First-principles data

[r²SCAN] CaNb6Ga [Cmcm, #63]: volume = 19.9 A^3/atom
[r2SCAN+rVV10] galena (PbS) [Fm-3m]: net magnetic moment μ = 0.00 μB/atom